Simulation summary

the gas-phase dissociation WCp(CO)2(NO) → WCp(CO)2 + NO was studied in PBE0-D3(BJ)//ωB97X-D3(BJ) (remark: not checked against measurements; a ground state's spin is unsure), where its bond dissociation energy at 0 K equals 4.14 eV.